Calculated properties

At the harmonic transition-state theory on rev-vdW-DF2 level, H2O(a) → OH(a) + H(a) on Ru(10-15) precovered with 0.6 p-cymene/nm² (1.69 nm² cell, cymene: p-cymene) (remark: this method missed its lab check on clean surfaces' barriers; the search may have missed a lower arrangement of the layer; any barrier to entering the layer is left out) shows a log10 of the reactive sticking coefficient at 300 °C, neglecting site blocking by the layer of -0.5.